rev-vdW-DF2 run on Hf4NbC5 (space group I4/mmm), (110) surface, 4.6 Å film finished: theoretical band gap = 0.0 eV
DFT-PBEsol run on ScInSi2O7 (space group C2), Ga(Si), 1 in 6 finished: lattice constant a = 6.495 Å, lattice constant b = 8.709 Å, lattice constant c = 4.807 Å, mean distance from the doped site to its 4 nearest neighbours = 1.828 Å, change in volume per atom = 2.377 %
revPBE+D3(BJ) run on (001) rutile SnO2 surface (space group P42/mnm), 4.8 Å film finished: ionization potential = 6.3 eV [expt.: SnO2 (P42/mnm): ionisation energy 8.6 eV]
DFT-PBEsol run on NaLiTa2O6 (space group R3), neutral Vac(Ta) (site 1 of 2), 40-atom cell, from the pure elements finished: defect formation energy = 17.3 eV
optB86b-vdW run on (110) chalcopyrite ZnGeP2 surface (space group I-42d), 9.7 Å film finished: ionization potential = 5.5 eV
PBE+D3(BJ) run on In3Ga3As2P4 (space group Cm) (remark: doubtful: it includes the strain energy of another functional's geometry) finished: energy of mixing from InGaAs2 and InGaP2 in the R3m structure = 3.911 meV/atom
DFT-PBEsol run on (11-20) Ge7C surface (space group P3m1), 7.6 Å film finished: ionization potential = 4.6 eV
MACE-MPA-0 (machine-learned potential) run on PdPt7Ge4Si4 (space group Cm) finished: energy of formation = -0.6 eV per atom